Computed values

HSE06 hybrid DFT run on orthorhombic Si₂ON₂ (space group Cmc2₁), As replacing O (As_{O}) (remark: not checked against measurements) finished: zero phonon line (electron capture at charge 0) = 3.42 eV, relaxation energy (electron capture at charge 0) = 0.81 eV, mean phonon energy (electron capture at charge 0) = 74 meV, classical barrier to nonradiative capture (electron capture at charge 0) = 2.10 eV, emission peak if radiative (electron capture at charge 0) = 2.61 eV, emission width at 300 K (electron capture at charge 0) = 0.61 eV
DD-RSH-CAM run on CuAu-ordered GaAlAs2 (space group P-4m2), C on Al's site, an ordered alloy (remark: this method missed its lab check on levels) finished: zero phonon line (hole capture at charge 0) = 1.35 eV, relaxation energy (hole capture at charge 0) = 0.19 eV, mean phonon energy (hole capture at charge 0) = 30 meV, lower bound on the Huang Rhys factor (hole capture at charge 0) = 6.4, classical barrier to nonradiative capture (hole capture at charge 0) = 1.78 eV, emission peak if radiative (hole capture at charge 0) = 1.16 eV
HSE06 hybrid DFT run on zinc-blende AlAs (space group F-43m), vanadium (V, which isn't a vacancy) on Al's site (remark: this method missed its lab check on levels) finished: zero phonon line (hole capture at charge -1) = 1.66 eV, relaxation energy (hole capture at charge -1) = 0.21 eV, mean phonon energy (hole capture at charge -1) = 36 meV, lower bound on the Huang Rhys factor (hole capture at charge -1) = 5.9, classical barrier to nonradiative capture (hole capture at charge -1) = 2.49 eV, emission peak if radiative (hole capture at charge -1) = 1.45 eV
HSE06 hybrid DFT run on zinc-blende GaAs (space group F-43m), Nb on Ga's site finished: zero phonon line (electron capture at charge +1) = 1.09 eV, relaxation energy (electron capture at charge +1) = 0.13 eV, mean phonon energy (electron capture at charge +1) = 26 meV, lower bound on the Huang Rhys factor (electron capture at charge +1) = 4.9, classical barrier to nonradiative capture (electron capture at charge +1) = 1.80 eV, emission peak if radiative (electron capture at charge +1) = 0.96 eV
HSE06 hybrid DFT run on beta-SiC, Re replacing Si (Re_{Si}) finished: zero phonon line (electron capture at charge +2) = 1.91 eV, relaxation energy (electron capture at charge +2) = 0.35 eV, mean phonon energy (electron capture at charge +2) = 99 meV, lower bound on the Huang Rhys factor (electron capture at charge +2) = 3.5, classical barrier to nonradiative capture (electron capture at charge +2) = 1.76 eV, emission peak if radiative (electron capture at charge +2) = 1.56 eV
DD-RSH-CAM run on tetragonal ordered Ge₀.₂₅Si₀.₇₅ (space group P-4m2), Fe replacing Si (Fe_{Si}), ordered alloy, Wyckoff position 2g with 2 Si and 2 Ge neighbors at an average distance of 2.38 Å (remark: this method missed its lab check on levels) finished: zero phonon line (electron capture at charge 0) = 0.59 eV, relaxation energy (electron capture at charge 0) = 0.11 eV, mean phonon energy (electron capture at charge 0) = 38 meV, lower bound on the Huang Rhys factor (electron capture at charge 0) = 2.8, classical barrier to nonradiative capture (electron capture at charge 0) = 0.55 eV, emission peak if radiative (electron capture at charge 0) = 0.49 eV
r²SCAN with HSE06 band edges run on zinc-blende CdS (space group F-43m), W replacing Cd (W_{Cd}) (remark: an unsure finite-size correction; a charge may not be stable) finished: zero phonon line (electron capture at charge +3) = 1.76 eV, relaxation energy (electron capture at charge +3) = 0.39 eV, mean phonon energy (electron capture at charge +3) = 33 meV, lower bound on the Huang Rhys factor (electron capture at charge +3) = 12.0, classical barrier to nonradiative capture (electron capture at charge +3) = 1.21 eV, emission width at 300 K (electron capture at charge +3) = 0.36 eV
r²SCAN with HSE06 band edges run on AlN, W at an interstitial site (Wᵢ) (remark: a lower state may be missing; an unsure finite-size correction) finished: zero phonon line (hole capture at charge +1) = 3.00 eV, relaxation energy (hole capture at charge +1) = 0.65 eV, mean phonon energy (hole capture at charge +1) = 87 meV, lower bound on the Huang Rhys factor (hole capture at charge +1) = 7.5, classical barrier to nonradiative capture (hole capture at charge +1) = 2.13 eV, emission width at 300 K (hole capture at charge +1) = 0.58 eV
DD-RSH-CAM run on InAl7N8 (space group Cm), As on N's site, an ordered alloy, on the 2a site with 4 Al neighbours at a mean 1.94 Å finished: zero phonon line (electron capture at charge +1) = 3.64 eV, relaxation energy (electron capture at charge +1) = 0.79 eV, mean phonon energy (electron capture at charge +1) = 63 meV, lower bound on the Huang Rhys factor (electron capture at charge +1) = 12.5, classical barrier to nonradiative capture (electron capture at charge +1) = 2.59 eV, emission peak if radiative (electron capture at charge +1) = 2.85 eV
r²SCAN with HSE06 band edges run on monoclinic Al₃YN₄ (space group Cm), Ru at an interstitial site (Ruᵢ), atomically ordered alloy (remark: a lower state may be missing) finished: zero phonon line (hole capture at charge 0) = 1.86 eV, relaxation energy (hole capture at charge 0) = 0.60 eV, emission width at 300 K (hole capture at charge 0) = 0.49 eV
DD-RSH-CAM run on Al₅Y₃O₁₂ garnet, Zn replacing Al (Zn_{Al}), at the 24d position, 4 × O at ⟨d⟩ = 1.77 Å (remark: this method missed its lab check on levels) finished: zero phonon line (electron capture at charge 0) = 5.94 eV, relaxation energy (electron capture at charge 0) = 1.62 eV, mean phonon energy (electron capture at charge 0) = 58 meV, lower bound on the Huang Rhys factor (electron capture at charge 0) = 28.0, classical barrier to nonradiative capture (electron capture at charge 0) = 2.89 eV, emission peak if radiative (electron capture at charge 0) = 4.32 eV
DD-RSH-CAM run on rhombohedral AlF₃, C at an interstitial site (Cᵢ) (remark: a lower state may be missing; a charge may not be stable; this method missed its lab check on levels) finished: zero phonon line (electron capture at charge +1) = 7.86 eV, relaxation energy (electron capture at charge +1) = 2.45 eV, mean phonon energy (electron capture at charge +1) = 117 meV, lower bound on the Huang Rhys factor (electron capture at charge +1) = 20.9, classical barrier to nonradiative capture (electron capture at charge +1) = 2.99 eV, emission peak if radiative (electron capture at charge +1) = 5.41 eV
r²SCAN+rVV10 with HSE06 band edges run on cristobalite-like GeSe₂ (space group I-42d), As replacing Ge (As_{Ge}) (remark: a charge may not be stable; this method missed its lab check on levels) finished: zero phonon line (electron capture at charge 0) = 1.24 eV, relaxation energy (electron capture at charge 0) = 0.45 eV, mean phonon energy (electron capture at charge 0) = 20 meV, lower bound on the Huang Rhys factor (electron capture at charge 0) = 22.2, classical barrier to nonradiative capture (electron capture at charge 0) = 0.34 eV, emission width at 300 K (electron capture at charge 0) = 0.37 eV
r²SCAN with HSE06 band edges run on zinc-blende BAs, H at an interstitial site (Hᵢ) (remark: not checked against measurements) finished: zero phonon line (hole capture at charge -1) = 1.06 eV, relaxation energy (hole capture at charge -1) = 0.54 eV, emission width at 300 K (hole capture at charge -1) = 0.42 eV
HSE06 hybrid DFT run on rhombohedral GaInZnO₄ (space group R3m), Bi replacing Zn (Bi_{Zn}) finished: zero phonon line (electron capture at charge +2) = 1.92 eV, relaxation energy (electron capture at charge +2) = 0.83 eV, mean phonon energy (electron capture at charge +2) = 65 meV, lower bound on the Huang Rhys factor (electron capture at charge +2) = 12.6, classical barrier to nonradiative capture (electron capture at charge +2) = 0.36 eV, emission peak if radiative (electron capture at charge +2) = 1.09 eV
r²SCAN with HSE06 band edges + a polaron self-interaction correction run on rutile SnO2 (space group P42/mnm), Ge on Sn's site finished: zero phonon line (electron capture at charge +1) = 2.50 eV, relaxation energy (electron capture at charge +1) = 0.91 eV, mean phonon energy (electron capture at charge +1) = 55 meV, lower bound on the Huang Rhys factor (electron capture at charge +1) = 16.6, classical barrier to nonradiative capture (electron capture at charge +1) = 0.70 eV, emission width at 300 K (electron capture at charge +1) = 0.59 eV
DD-RSH-CAM run on ZrO2 (space group Pca21), interstitial Ni (remark: a lower state may be missing; this method missed its lab check on levels) finished: zero phonon line (hole capture at charge +1) = 4.73 eV, relaxation energy (hole capture at charge +1) = 1.71 eV, mean phonon energy (hole capture at charge +1) = 55 meV, lower bound on the Huang Rhys factor (hole capture at charge +1) = 31.2, classical barrier to nonradiative capture (hole capture at charge +1) = 1.34 eV, emission peak if radiative (hole capture at charge +1) = 3.02 eV
DD-RSH-CAM run on α-quartz SiO2 (space group P3221), vanadium (V, which isn't a vacancy) on Si's site (remark: this method missed its lab check on levels) finished: zero phonon line (hole capture at charge -1) = 6.03 eV, relaxation energy (hole capture at charge -1) = 1.49 eV, mean phonon energy (hole capture at charge -1) = 114 meV, lower bound on the Huang Rhys factor (hole capture at charge -1) = 13.0, classical barrier to nonradiative capture (hole capture at charge -1) = 3.46 eV, emission peak if radiative (hole capture at charge -1) = 4.54 eV
HSE06 hybrid DFT run on ferroelectric NbLiO₃ (space group R3c), W at an interstitial site (Wᵢ) (remark: a lower state may be missing; an unsure finite-size correction; the guest may have taken a host atom's site; this method missed its lab check on levels) finished: zero phonon line (hole capture at charge +5) = 3.30 eV, relaxation energy (hole capture at charge +5) = 1.34 eV, mean phonon energy (hole capture at charge +5) = 79 meV, lower bound on the Huang Rhys factor (hole capture at charge +5) = 17.0, classical barrier to nonradiative capture (hole capture at charge +5) = 0.72 eV, emission peak if radiative (hole capture at charge +5) = 1.96 eV
DD-RSH-CAM run on alpha-CaF₂, Si replacing Ca (Si_{Ca}) finished: zero phonon line (hole capture at charge -1) = 10.57 eV, relaxation energy (hole capture at charge -1) = 2.54 eV, mean phonon energy (hole capture at charge -1) = 39 meV, lower bound on the Huang Rhys factor (hole capture at charge -1) = 64.3, classical barrier to nonradiative capture (hole capture at charge -1) = 6.35 eV, emission peak if radiative (hole capture at charge -1) = 8.03 eV
HSE06 hybrid DFT run on c-BP, Fe at an interstitial site (Feᵢ) (remark: a lower state may be missing; this method missed its lab check on levels) finished: zero phonon line (electron capture at charge +1) = 1.35 eV, relaxation energy (electron capture at charge +1) = 0.11 eV, mean phonon energy (electron capture at charge +1) = 59 meV, lower bound on the Huang Rhys factor (electron capture at charge +1) = 1.9, classical barrier to nonradiative capture (electron capture at charge +1) = 3.50 eV, emission peak if radiative (electron capture at charge +1) = 1.24 eV
DD-RSH-CAM run on α-Si₃N₄ (space group P31c), Sr replacing Si (Sr_{Si}), 6c Wyckoff site, 4 N neighbors, mean distance 1.74 Å (remark: a charge may not be stable) finished: zero phonon line (electron capture at charge -1) = 3.67 eV, relaxation energy (electron capture at charge -1) = 1.02 eV, mean phonon energy (electron capture at charge -1) = 92 meV, lower bound on the Huang Rhys factor (electron capture at charge -1) = 11.2, classical barrier to nonradiative capture (electron capture at charge -1) = 1.71 eV, emission peak if radiative (electron capture at charge -1) = 2.64 eV
HSE06 hybrid DFT run on cubic In₂O₃, Mn replacing In (Mn_{In}), at the 24d position, 6 × O at ⟨d⟩ = 2.19 Å (remark: a lower state may be missing; this method missed its lab check on levels) finished: zero phonon line (hole capture at charge 0) = 1.52 eV, relaxation energy (hole capture at charge 0) = 1.06 eV, mean phonon energy (hole capture at charge 0) = 45 meV, lower bound on the Huang Rhys factor (hole capture at charge 0) = 23.5, classical barrier to nonradiative capture (hole capture at charge 0) = 0.05 eV
DD-RSH-CAM run on MgO (space group Fm-3m), interstitial Ni (remark: a lower state may be missing; this method missed its lab check on levels) finished: zero phonon line (electron capture at charge +2) = 4.30 eV, relaxation energy (electron capture at charge +2) = 1.67 eV, mean phonon energy (electron capture at charge +2) = 73 meV, lower bound on the Huang Rhys factor (electron capture at charge +2) = 22.8, classical barrier to nonradiative capture (electron capture at charge +2) = 1.03 eV, emission peak if radiative (electron capture at charge +2) = 2.63 eV